Computed values

diffusion of the interstitial C along the Σ3 (111)[1-10] symmetric tilt grain boundary in CsCl-type RuAl
functional: RPBE
remark: not checked against measurements
defect formation energy at the boundary minus that of the same defect in bulk RuAl: 0.33 eV